HfO2(-111) in its monoclinic phase, terminated by 2.3 terminal and 2.3 bridging OH per square nanometre, with OH then replaced by F at a density of 3.1 per square nanometre, recoil ejection of HfF from the surface, kick along the outward normal to the group HfF as a whole with ligands that it shared with its neighbours, which has 6 Hf-O and 1 F-Hf bonds to the surface and whose Hf lies 2.66 Å below the highest atom, 1.31 nm² cell at 0 K
functional: r²SCAN
remark: not checked against measurements
energy required to fully detach neutral HfF without re-optimisation of either fragment: 21.06 eV

Si(110) with H beyond one per top Si atom, the excess being 9.6 per nm², recoil ejection of SiH3 from the surface, kick along the outward normal to the group SiH3 as a whole, which has 1 Si-Si bond to the surface and whose Si lies 2.44 Å below the highest atom, 1.25 nm² cell at 0 K
functional: r2SCAN+rVV10 on r2SCAN geometries
remark: the same calculation in r2SCAN missed its lab check on differences between elements' cohesive energies
energy required to fully detach neutral SiH3 without re-optimisation of either fragment: 3.34 eV

(100)-oriented molybdenum with 5.1 × 10¹⁴ fluorine atoms/cm² added to its bare surface, recoil ejection of Mo from the surface, kick along the outward normal to the Mo atom, which has 9 Mo-Mo and 1 Mo-F bonds to the surface and lies 1.48 Å below the highest atom, 0.79 nm² cell at 0 K
functional: r2SCAN+rVV10 on r2SCAN geometries
remark: the same calculation in r2SCAN missed its lab check on differences between elements' cohesive energies; r2SCAN probably overstates the slab's magnetism
E_removal (neutral Mo to infinite separation, unrelaxed): 7.20 eV

initially bare α-quartz SiO2(0001), closed by siloxane bridges, then modified (added HCl: 3.5 per nm²), recoil ejection of H from the surface, kick along the outward normal to the H atom, which has 1 H-O bond to the surface and is outermost, 1.44 nm² cell at 0 K
functional: r2SCAN+rVV10 on r2SCAN geometries
remark: not checked against measurements
E_removal (neutral H to infinite separation, unrelaxed): 5.47 eV